When the pre-reactive complex for the protonolysis reaction ZnCl₂ + HCOOH → Zn(HCOO)Cl + HCl in the gas phase (S = 0) is calculated with ωB97X-D3(BJ), the d(Zn–Cl) for the bond broken by the reaction is 2.18 angstrom, the Mayer bond index of the Zn-Cl bond that the reaction cleaves is 0.85, the d(H–O) for the bond broken by the reaction is 1.00 angstrom, the Mayer bond index of the H-O bond that the reaction cleaves is 0.86, the Zn-O bond distance (bond that forms during the reaction) is 2.07 angstrom and the Zn-O MBO (bond formed on reaction) is 0.34.
When the reaction Al(C2H5)* + F* + C2H6(g) → Al(C2H5)2* + HF(g) at a top Al atom (originally bonded to 3 F and 3 O) on F-terminated α-Al₂O₃(0001) (10.2 F/nm²) (reconstructed surface, 1.37 nm² cell) is calculated with rev-vdW-DF2//r2SCAN+rVV10 (remark: not checked against measurements; a state may be metastable; the starting site has a lower form; the surface has many rebuilt forms, and lower ones may exist), the ΔE_uptake of the ligand is 2.93 eV.
We ran HISS on Hg on Hf's site in monoclinic HfO2 [P21/c] (net spin 0 μB at charge 0 and 1 μB at charge -1) and found that its generalized coordinate change ΔQ, charge states 0/-1 is 5.17 amu^½ Å and its ΔR_max between charge states 0 and -1 is 0.80 angstrom.
We ran HSE06 on r2SCAN geometries on an O atom (bonded to 1 In and 2 Ga; 3.90 Å from the defect) at an O vacancy (charge +2; the missing O was bonded to 1 In, 2 Ga and 1 Zn; nearest metals In at 2.3 Å, Zn at 2.3 Å, Ga at 2.4 Å, Ga at 2.7 Å and Ga at 2.9 Å) in InGaZnO₄ in the amorphous phase (remark: such values missed their lab check; a learned potential made the glass; includes a lasting rearrangement of the glass) and found that its ¹⁷O quadrupolar coupling constant C_Q is 5.72 MHz.
When the removal of one surface atom as H2O(g) on HCl/hydroxylated In₂O₃(111) (bixbyite, 3.4 HCl per nm² adsorbed on a surface with 3.4 bridging OH per nm²) (in-plane supercell area: 1.78 nm2) is calculated with HSE06//r2SCAN+rVV10 (remark: not checked against measurements; a rebuilt layer, which a real surface needn't reach; an upper bound), the E_removal (easiest site found, any ligands from the surface) is 0.69 eV.
When Se on O's site in alpha-quartz SiO2 [P3221] (charge +1, spin 1/2, about C1 symmetry, nucleus: O with 2 Si at 1.60 to 1.63 Å, 2.96 Å from the atom with the most spin) is calculated with r2SCAN on HSE06 geometries, the ¹⁷O quadrupolar coupling constant CQ is -4.77 MHz and the spin density integrated over the atom's Voronoi cell is 0.029 electrons.
When Cu_Ta in a-TaB₂ (averaged over sites) is calculated with PBEsol on r2SCAN geometries (remark: not checked against measurements; a learned potential made the glass; some hops differ from the host atom's; sites were chosen for an easy hop of the host's atom), the binding energy to a neighboring Ta vacancy (positive = attractive) is 0.01 eV.
When the ligand transfer F* + SnCl4 → Cl* + SnFCl3, which hands Cl to a top Zn atom (originally bonded to 4 F and 1 O) on surface-fluorinated wurtzite ZnO(101̄0), θ(F) = 11.9 nm⁻² (in-plane supercell area: 1.34 nm2) is calculated with transition-state theory on ωB97M-V//r2SCAN+rVV10 (remark: r2SCAN+rVV10 missed its lab check on barriers; a higher saddle may lie on the way; much of the barrier may be the way back from a partly reacted state; the products lie above the transition state; the surface is metastable, as it has a lower form), the lg(r/s⁻¹) per free surface site at 150 °C, starting from the gas at a pressure of 1 Torr is 3.9, the lg(r/s⁻¹) per free surface site at 250 °C, starting from the gas at a pressure of 1 Torr is 3.2, the lg(r/s⁻¹) per free surface site at 350 °C, starting from the gas at a pressure of 1 Torr is 2.8, the base-10 logarithm of the forward rate constant in s⁻¹ at 150 °C, with the adsorbed state as the initial state is 5.8, the base-10 logarithm of the forward rate constant in s⁻¹ at 250 °C, with the adsorbed state as the initial state is 7.1 and the base-10 logarithm of the forward rate constant in s⁻¹ at 350 °C, with the adsorbed state as the initial state is 8.0.
When the gas-phase dissociative ionization e⁻ + SnH2(OH2) → SnH(OH2) + H⁺ + 2 e⁻ is calculated with B2GP-PLYP-D3(BJ)//ωB97X-D3(BJ) (remark: not checked against measurements), the Eth (thermochemical, 0 K) is 16.23 eV.
We ran DFT (r2SCAN) on Si substituting for Al at the Σ5 (210)[001] symmetric tilt grain boundary in CsCl-type RuAl (one solute atom per 1.19 nm²) (remark: not checked against measurements) and found that its energy change on moving the solute from a substitutional site in bulk RuAl to the most stable segregation site is -0.39 eV.
We ran transition-state theory on RPBE with PBEsol's prefactor on the Mo monomer on Ru(0001) with a quarter of the first-layer atoms replaced by Ag (remark: not checked against measurements; the added element's arrangement is assumed) and found that its adatom hop rate per path along the easy diffusion direction at 25 °C is 7.6e-24 s⁻¹, its adatom hop rate per path along the easy diffusion direction at 100 °C is 1.1e-16 s⁻¹, its adatom hop rate per path along the easy diffusion direction at 250 °C is 1.6e-08 s⁻¹ and its adatom hop rate per path along the easy diffusion direction at 400 °C is 0.00054 s⁻¹.
When the first intermediate in the aqueous cleavage of the Ge-O bond of Ge(OH)3-OGe(OH)3 (a cluster model of GeO2) by two HF (3 further explicit waters, etchant at 1 mol/L, its parts already together, associative path; at this point: adduct) is calculated with ωB97M-V/SMD//B3LYP-D4, the Ge(central)–O(leaving) Wiberg index is 0.54, the central Ge atomic charge (IAO) is 1.77 e, the leaving-oxygen IAO charge is -0.94 e and the Ge-F WBO (newly formed bond) is 0.49.
When the etch step (*Si)2(*SiCl)GeCl + Cl2(g) → (*Si)2GeCl2 + *SiCl2 (Cl2 breaking the Ge-Si dimer bond) on Si0.5Ge0.5(100)-(2×1), with one Cl on each dimer atom (at a site where one Ge atom starts bonded to Cl at 2.16, Si at 2.40, Si at 2.41, Si at 2.46 Å, 1.22 nm² cell) is calculated with r2SCAN+rVV10 (remark: one random arrangement of the alloy), the ΔE_ZPE for the barrier measured from the adsorbed state is -0.01 eV, the zero-point contribution to the energy of the transition state above the separated reactants is 0.00 eV, the change in zero-point energy on adsorption, before reaction is 0.01 eV and the ZPE correction to the reaction energy (separated reactants → product) is 0.04 eV.
We ran RPBE//rev-vdW-DF2 on the reaction AlH3(N(CH3)3)* → AlH3* + N(CH3)3* on Al-terminated γ-TiAl(110) (remark: this method puts whole depositions too far uphill) and found that its ΔE of reaction with adsorbates at infinite separation is 0.23 eV.
When an O vacancy holding one H (charge 0; as H on metal; the missing O was bonded to 2 In and 1 Ga; nearest metals Ga at 1.6 Å, In at 1.8 Å, In at 3.2 Å, Ga at 3.2 Å and Zn at 3.5 Å) in amorphous In-Ga-Zn oxide (In:Ga:Zn = 2:1:2) is calculated with DFT (r2SCAN) (remark: not checked against measurements; a learned potential made the glass; this form is never the stable one in HSE06), the standard deviation σ of the entire In, Ga and H hyperfine pattern in ESR is 558.1 mT, the overall ESR hyperfine broadening from In, Ga and H nuclei (standard deviation σ, single dominant nucleus excluded) is 9.5 mT and the spin participation number divided by the number of atoms in the cell (N ≈ 160) is 0.034.
When a Cl atom (in CH3Cl2Si; bonded to Si; one of 2 alike) of reacted SiMeCl3 (split into CH3Cl2Si (on Si) and Cl (on Si)) on clean (100) surface of silicon with p(2×2) ordering of buckled dimers (areal coverage of 0.85 per square nanometer) is calculated with r2SCAN ΔSCF on r2SCAN+rVV10 geometries (remark: its lab check passed, but had no case like this; other products may be lower), the Cl 2p3/2 core ionization energy (relative to the vacuum level of the surface with no adsorbate, calibrated using one experimental peak) is 204.71 eV.
We ran harmonic transition-state theory on r2SCAN+rVV10//rev-vdW-DF2 on the reaction SiHBr2* → SiHBr* + Br* on Si-terminated TaSi2(10-12) (remark: the same calculation in rev-vdW-DF2 missed its lab check on barriers; no saddle was found on the path) and found that its decadic logarithm of the forward rate coefficient in s⁻¹ at 200 °C is 12.2, its decadic logarithm of the forward rate coefficient in s⁻¹ at 300 °C is 12.5 and its decadic logarithm of the forward rate coefficient in s⁻¹ at 400 °C is 12.7.
We ran DFT (r2SCAN) on an O atom (bonded to 1 In and 2 Ga; 3.63 Å from the defect) at interstitial H (charge -1; as H on metal; nearest metals In at 1.8 Å, Ga at 2.3 Å, Ga at 2.9 Å, In at 3.0 Å and Ga at 3.2 Å) in amorphous In-Ga mixed oxide with a molar In-to-Ga ratio of 1:1 (remark: not checked against measurements; a learned potential made the glass; usually not the lowest form at this charge; without the cell's charged background, about 0.2 eV higher per unit of positive charge; with the core hole its sign may differ) and found that its initial-state O 1s core-level binding energy shift relative to the O average in the defect-free film is -0.12 eV and its initial-state oxygen 1s core-electron binding energy minus that of the same atom without the defect is -0.03 eV.
When a suspended (111)-oriented film, 4.03 nm in thickness, of cubic Ag [Fm3̄m] (17-layer slab) is calculated with PBEsol on rescaled r2SCAN geometries (remark: this method missed its lab check on elements' work functions), the WF is 4.57 eV.
When H interstitial in amorphous In-Ga-O (In:Ga = 3:1) (charge +1, hydroxyl O bonded to In at 2.24, 2.40 and 2.47 Å, next O at 1.97 Å from H) is calculated with DFT (r2SCAN) (remark: a learned potential made the glass; this method's wavenumbers just missed their lab check), the harmonic O–H stretch wavenumber is 3492 cm⁻¹, the O–H bond length is 0.977 angstrom and the Bader charge on H is 0.56 e.
When the reaction [C11H19O2]* + Hf(NMe2)4 → NMe2* + [C11H19O2]Hf(NMe2)3 (Hf(NMe2)4 = tetrakis(dimethylamido)hafnium) at a full inhibitor layer of 2,2,6,6-tetramethyl-3,5-heptanedione (enol) (bound by Hthd + NH2* → C11H19O2* + NH3; 1.7 per nm²) on a-Si₃N₄ with 4.3 NH₂/nm² and 4.3 NH/nm² (A = 1.16 nm², P = 10 Pa) is calculated with transition-state theory on rev-vdW-DF2//r2SCAN+rVV10 (remark: not checked against measurements; from a constrained structure, not a true saddle; its edge-sharing tetrahedra may be unusually reactive; one patch of a glass that a learned potential made; the final products' energy is unknown; the slab has a lower form; with estimated vibrations), the log10(r_net / s⁻¹) per site at 150 °C, competing reactions neglected is -85.4, the log10(r_net / s⁻¹) per site at 250 °C, competing reactions neglected is -70.4 and the log10(r_net / s⁻¹) per site at 350 °C, competing reactions neglected is -60.2.
We ran r2SCAN ΔSCF on the mean line of the regular O atoms 3 to 5.5 Å from the metal in the amorphous HfO2 in a stack of amorphous HfO2 between Ti3AlC(001) electrodes (remark: one small model of the interface; the oxide's binding energies are probably too high) and found that its BE(O 1s) from the Fermi level after calibration against a single measured line is 531.42 eV.
When atomic H adsorbed on Mo(110) precovered with 11.4 O per nm² (1.75 nm² cell) is calculated with r2SCAN+rVV10//rev-vdW-DF2 (remark: the same calculation in rev-vdW-DF2 missed its lab check on clean surfaces; the layer has a lower arrangement that the search missed; the clean surface's cell may differ in width), the adsorption energy difference from the bare surface (positive if weaker) is 0.28 eV.
We ran LAK on r2SCAN geometries on an O atom (bonded to 2 Ga and 1 Zn; 2.74 Å from the defect) at an O vacancy (charge +2; the missing O was bonded to 1 In and 2 Ga; nearest metals Ga at 2.1 Å, In at 2.4 Å, Ga at 2.5 Å, Ga at 3.2 Å and Ga at 3.4 Å) in amorphous indium gallium zinc oxide with an atomic ratio of In:Ga:Zn = 1:2:1 (remark: such values missed their lab check; a learned potential made the glass) and found that its ¹⁷O quadrupolar coupling constant C_Q is 5.31 MHz.
We ran detailed balance with unit sticking on rev-vdW-DF2 on CH₃N(CH₃)CCH on Al/Ni-terminated NiAl(110) (remark: this method missed its lab check on binding energies) and found that its base-10 logarithm of the desorption rate constant in s⁻¹ at 200 °C is -7.2, its base-10 logarithm of the desorption rate constant in s⁻¹ at 300 °C is -2.8 and its base-10 logarithm of the desorption rate constant in s⁻¹ at 400 °C is 0.3.
When a defect pair of N replacing O and N replacing O (N_O–N_O) in β-Ga₂O₃ (charge +1, spin 1/2, on the O site with 3 Ga at a mean 1.87 Å and the O site with 3 Ga at a mean 1.87 Å, about C2h symmetry, nucleus: N with 1 N at 1.37 Å and 3 Ga at 1.97 to 2.30 Å, part of the defect and with the most spin, mean of 2 alike) is calculated with PBEsol on HSE06 geometries (remark: this charge is never the stable one), the a_iso(¹⁴N) is 11.6 MHz, the nitrogen-14 anisotropic hyperfine parameter (A∥ − a)/2 is 17.6 MHz, the e²Qq/h (¹⁴N) is -3.41 MHz and the spin density integrated over the atom's Voronoi cell is 0.344 electrons.
We ran DFT-LDA on wurtzite-type AlN with scandium on 33.3% of the cation sites, segregated to every second (0001) plane (supercell of Al₃₂Sc₁₆N₄₈, σij = 0 for all components) and found that its open-circuit longitudinal sound velocity along the c axis is 8.76 km/s.
When tetragonal lutetium platinum silicide LuPt₂Si₂ [I4/mmm] is calculated with DFT (r2SCAN) (remark: not checked against measurements; the lattice has imaginary phonons at 295 K in one or more functionals), the percentage Lu s character of the projected density of states at the Fermi level is 2 %, the Lu-p fraction of the projected DOS at the Fermi energy is 1 %, the Lu d-state weight in the summed PDOS at EF is 24 %, the percentage Pt s character of the projected density of states at the Fermi level is 3 %, the Pt-p fraction of the projected DOS at the Fermi energy is 2 % and the Pt d-state weight in the summed PDOS at EF is 39 %.
We ran DFT (PBEsol) on the perovskite compound CaSnO₃ (Pnma phase, no external stress, a ≤ b ≤ c in pseudocubic notation) (remark: not checked against measurements) and found that its average cation–anion–cation bond angle between linked octahedra is 145.2 ° and its largest deviation of α, β or γ from 90° is 1.9 °.
When an O atom (neighbours Ga at 1.82 Å (which has 4 O), Ga at 1.83 Å (4 O), Zn at 2.11 Å (4 O)) in amorphous indium gallium zinc oxide with an atomic ratio of In:Ga:Zn = 1:3:2 (undefected host, quenched structure no. 2, broadening width 1 eV, energies corrected to reproduce the experimental peak in ZnO) is calculated with LAK with a full core hole on r2SCAN geometries (remark: such values missed their lab check; a learned potential made the glass), the photon energy at which the O K-edge absorption cross section first reaches 0.25 Mb is 532.14 eV, the center of mass of the O K-edge XAS spectrum between 528 and 548 eV is 538.69 eV, the energy of the 1st of 4 peaks in the oxygen K-edge X-ray absorption spectrum is 534.5 eV, the absorption peak position E_peak at the O K edge (peak 2 of 4) is 536.7 eV, the O K-edge photoabsorption peak location (no. 3 of 4) is 542.7 eV and the oxygen K-edge absorption peak energy (4th of 4 peaks) is 546.1 eV.
When the aqueous half-reaction [Sn(C2O4)(OH)4]²⁻ + 2 H⁺ + 2 e⁻ ⇌ [Sn(C2O4)(OH)2]²⁻ + 2 H2O (ligand, in any protonation state: oxalate) is calculated with PBE0-D3(BJ)/SMD//B3LYP-D4 with no outer waters (remark: the same calculation in ωB97M-V/SMD missed its lab check; the method's mean absolute error on like measurements is 0.38 V), the E°_red (vs. SHE) is 0.10 V.
When the gas-phase ion-pair formation e⁻ + BiOCl → BiCl⁺ + O⁻ + e⁻ is calculated with ωB97M-V//ωB97X-D3(BJ) (remark: not checked against measurements), the Eth (thermochemical, 0 K) is 9.96 eV.